Computed values

According to r2SCAN+rVV10 with independent particles and G0W0's gap, at long wavelengths, LiVWS$_4$ [Pmma] (gap: G0W0, wavelength: 589, thickness: 30) has a static refractive index in the independent-particle approximation of 3.44 and a zero-frequency birefringence at the independent-particle level of 0.939.
At the r²SCAN level, Y$_2$H$_3$F [Pn$\bar{3}$m] shows a D$_{calc}$ of 4.46 g cm⁻³, a ΔE vs. competing phases of 98 meV per atom, an atomization energy per atom of 4.19 eV atom⁻¹ and a total density of states (TDOS) at E$_F$ of 0.28 per eV per atom.
At the r²SCAN level, Ra$_3$Sn (011) [Pnma] shows a surface energy γ of 0.37 J m-2.
According to HSE, ordered Ga$_{0.2}$Al$_{0.8}$As [R3m] has a HSE06 minimum same-k energy spacing from the lowest conduction band to the next near the conduction band minimum (up to 5 eV) of 0.36 eV and a HSE06-calculated limited DOS effective mass of electrons of 0.75 mₑ.